Computed values

According to DFT (PBEsol), YZnGa<sub>2</sub> (P4/mmm, no. 123) has a formation energy of -0.50 eV per atom. At the WC level, ScIn<sub>2</sub>AlN<sub>4</sub> (Cmmm, no. 65) (remark: doubtful: it includes the strain energy of another functional's geometry) shows a formation energy of -0.65 eV per atom. At the vdW-DF2 level, TlAlO2 (P63/mmc) shows a formation energy of -2.12 eV per atom. According to DFT (PBEsol), TaTiMo2 (C2/m) has a formation energy of -0.08 eV per atom. At the DFT (PBEsol) level, Ba<sub>3</sub>Sb<sub>2</sub>O<sub>8</sub> (R-3m, no. 166) shows a formation energy of -2.17 eV per atom. At the AM05 level, Ca<sub>2</sub>Pt<sub>2</sub>Ga (Immm, no. 71) (remark: doubtful: it includes the strain energy of another functional's geometry) shows a formation energy of -0.88 eV per atom. According to DFT (PBEsol), Ba2CoIn (R3m) has a formation energy of 0.03 eV per atom. According to r2SCAN+rVV10, PtNi2Si4 (R-3m) has a formation energy of -0.49 eV per atom. At the PET-MAD-S 1.6 (machine-learned potential) level, Ti<sub>2</sub>IrRh<sub>3</sub>Sn<sub>2</sub> (C222, no. 21) shows a formation energy of -0.74 eV per atom. At the MACE-MPA-0 (machine-learned potential) level, Rb<sub>2</sub>MnI<sub>4</sub> (I4/mmm, no. 139) shows a formation energy of -1.19 eV per atom. According to DFT (PBEsol), Sc5SbAs4 (Immm) has a formation energy of -1.31 eV per atom. At the PET-MAD-S 1.6 (machine-learned potential) level, BaPtGa (P-6m2, no. 187) shows a formation energy of -0.91 eV per atom. According to AM05, Sc3CuIn3Si2 (P-62m) has a formation energy of -0.46 eV per atom. At the HSE06 hybrid DFT level, CsLi<sub>2</sub>F<sub>3</sub> (Immm, no. 71) shows a formation energy of -2.88 eV per atom. At the optPBE-vdW level, MgScCuZn (F-43m, no. 216) shows a formation energy of -0.29 eV per atom. According to MS0, CaZrPt<sub>2</sub> (P4/mmm, no. 123) has a formation energy of -1.00 eV per atom. According to DFT-LDA, Ga2S2Te (I41md) has a formation energy of -0.65 eV per atom. According to r2SCAN meta-GGA, Ag<sub>3</sub>In<sub>2</sub>GaTe<sub>6</sub> (C2, no. 5) has a formation energy of -0.35 eV per atom. At the DFT (PBEsol) level, Nb<sub>4</sub>CuSn (I422, no. 97) shows a formation energy of 0.05 eV per atom. According to r2SCAN meta-GGA, Sr<sub>2</sub>HfSe<sub>4</sub> (Pbam, no. 55) has a formation energy of -1.99 eV per atom. At the optB88-vdW level, Ru<sub>3</sub>Ir<sub>2</sub>Ag (P3m1, no. 156) shows a formation energy of 0.13 eV per atom. According to r2SCAN meta-GGA, LaAgZn<sub>2</sub> (R-3m, no. 166) has a formation energy of -0.26 eV per atom. At the DFT (PBEsol) level, SrPtTe (I4<sub>1</sub>md, no. 109) shows a formation energy of -1.05 eV per atom. According to DFT (PBEsol), SrRhSi (P4/nmm, no. 129) has a formation energy of -0.81 eV per atom.